| Compound | Case | Functional | Remark | Effective electron correlation energy, U_eff, of the defect in charge state +1 [eV] | Effective electron correlation energy, U_eff, of the defect in charge state 0 [eV] | Effective electron correlation energy, U_eff, of the defect in charge state -1 [eV] |
|---|---|---|---|---|---|---|
| near-interface V_Si at SiO₂/4H-SiC(11̄00) | 5.5 Å inside the 4H-SiC as measured from interface 1, site with 4 bonds to C | HISS | one site in one model; the defect moves or rebonds away from this site; the same calculation in HSE06 missed its lab check | 0.92 | -0.10 | 0.69 |